compound & space group & functional & remark & mixing enthalpy with respect to Cmmm Ni$_{3}$O$_{4}$ and Cmmm Pd$_{3}$O$_{4}$ [meV/atom] \\
\hline
orthorhombic PdNi$_{2}$O$_{4}$ & Cmmm, No. 65 & HSE06 & not the ground state; doubtful: the cell and its end members may not have kept one structure & -544.3 \\